Formula; Symmetry; System; Theory; Volume per atom [Å³/atom]
V2MoRu3Si3 (vanadium molybdenum ruthenium silicide); Amm2, No. 38; -; BLYP; 14.6
ScInO3 (scandium indium oxide); R3c, No. 161; +2% biaxial strain in the (0001) plane; GGA-PBEsol; 12.4
CaMnSnO4; Imma; +3% uniaxial strain along [100]; DFT-LDA; 13.3
InBiSe2 (indium bismuth selenide); R-3m, No. 166; -; revPBE+D3(BJ); 27.3